According to DFT-r2SCAN, the Sc3Ga5O12(100) surface (#6) has a surface energy of 0.70 J m⁻². According to DFT-r2SCAN, the Gd3BiO3(20-1) surface (#12) has a surface energy of 0.95 J m⁻². According to r2SCAN+rVV10, the NbRuSb half-Heusler(110) surface has a surface energy of 2.24 J m⁻². According to DFT-r2SCAN, the (111) surface of L12 PdCu3 (Pm-3m) has a surface energy of 1.51 J m⁻². According to DFT-r2SCAN, the Zr6Co2N(001) surface (#12) has a surface energy of 1.70 J m⁻². According to DFT-r2SCAN, the Rb2CdSnS4(100) surface (#121) has a surface energy of 0.25 J m⁻². According to DFT-r2SCAN, the (110) surface of MgCdSi2P4 (I-4) has a surface energy of 0.86 J m⁻². According to DFT-r2SCAN, the (0001) surface of CdSb2O6 (P-31m) (remark: may be polar) has a surface energy of 1.74 J m⁻². According to r2SCAN+rVV10, the (13-3) surface of beta-Ga2Se3 (Cc) has a surface energy of 0.60 J m⁻². According to DFT-r2SCAN, the (10-11) surface of HgCd2O3 (R-3m) has a surface energy of 0.74 J m⁻². According to r2SCAN+rVV10, the (111) surface of In5Te (Cm) (remark: perhaps lowered by a distortion) has a surface energy of 0.35 J m⁻². At the DFT-r2SCAN level, the La2Pd4GaGe3(101) surface (#115) shows a surface energy of 1.26 J m⁻². According to DFT-r2SCAN, the BiZrO4(01-1) surface (#2) has a surface energy of 0.70 J m⁻². At the DFT-r2SCAN level, the Ga2TeSe2(103) surface (#109) shows a surface energy of 0.51 J m⁻². At the DFT-r2SCAN level, the Nb13Pd3(11-20) surface (#166) shows a surface energy of 2.26 J m⁻². At the DFT-r2SCAN level, the α-Sr2V2O7(001) surface (#2) shows a surface energy of 0.48 J m⁻². According to DFT-r2SCAN, the scheelite GdVO4(123) surface has a surface energy of 1.05 J m⁻². At the DFT-r2SCAN level, the NaBaB12(211) surface (#225) shows a surface energy of 2.00 J m⁻². At the DFT-r2SCAN level, the K2AgAu(110) surface (#63) shows a surface energy of 0.31 J m⁻². According to DFT-r2SCAN, the (21-30) surface of Cu2HfGa (P63/mmc) has a surface energy of 2.02 J m⁻². According to DFT-r2SCAN, the (010) surface of CsCdAsO4 (P21/m) has a surface energy of 0.28 J m⁻². According to DFT-r2SCAN, the AgCuHgSiS4(230) surface (#7) (remark: perhaps lowered by a distortion) has a surface energy of 0.28 J m⁻². According to r2SCAN+rVV10, the MgZnTe2(103) surface (#122) has a surface energy of 0.57 J m⁻². According to DFT-PBEsol, the Ti3Si(120) surface (#86) has a surface energy of 2.15 J m⁻².